- Cs3FO4Te [#140]: SevenNet-0 (machine-learned potential) elastic constant C44 12.91 GPa, Poisson's ratio (Hill) 0.269, vL (polycrystal) 2.658 km s⁻¹, transverse elastic wave velocity in the polycrystal 1.493 km s⁻¹, Debye temperature derived from elastic moduli 168.4 K
- ε-FeSi [#198], -4.5% (110) biaxial strain: HSE06 lowest photon energy hν with α ≥ 10 μm⁻¹ 2.223 eV, k (193 nm) 1.897
- As2S2Se [Immm]: GGA-PBEsol V/N 21.2 A^3/atom
- CoMn4Ta5 [#123]: GGA-PBEsol V/N 13.9 A^3/atom
- AlAuS2 [#84]: GGA-PBEsol (remark: doubtful: it relaxed to a cell whose proportions differ from the given one's by over 8%) CBM effective mass 0.50 m_e
- BaAg2SnSe4 [I-42m]: BLYP density of states within about 0.4 eV of the Fermi energy 0.041 states/eV per atom
- hexagonal B2Ti, +1.2% axial strain in the [11-20] direction: HSE06 computed VBM–CBM gap 0.00 eV; vs measured: unstrained B2Ti (P6/mmm): band gap = 0 eV (a metal, no gap)
- Cu6InV [#123]: LDA (remark: not the ground state) total magnetic moment per atom 0.19 μB/atom
- AsBa2Cu2F2Sb [#99], +2.4% biaxial (001) strain at constant perpendicular cell length: GGA-PBEsol density of states within about 0.2 eV of the Fermi energy 0.356 states/eV per atom, mean in-plane stress (negative in compression) 3.081 GPa
- BGa2N4Sc [#160], lattice parameters set to ScAl2BN4 values: HSE06 computed min. direct gap 3.756 eV, hole eff. mass (directional harmonic avg.) 0.653 m_e
- LiNbO3-type GeO3Zn, at 4.5 gigapascals: HSE06 computed min. direct gap 3.937 eV, hole eff. mass (directional harmonic avg.) 2.937 m_e
- As4Fe2MoV [#6]: r²SCAN avg. NN distance at the V site (6 neighbors) 2.517 Å
- Au2Cu2HfIn2Ti [#82]: GGA-PBEsol V/N 17.2 A^3/atom
- CrPPd [#189], up-up-down magnetic order: GGA-PBEsol total magnetic moment per atom 0.33 μB/atom
- FeIn2 [Fddd]: GGA-PBEsol (remark: not the ground state) formation energy per atom 0.31 eV per atom
- CuInMn2S4 [#121]: HSE06 total magnetic moment per atom 0.00 μB/atom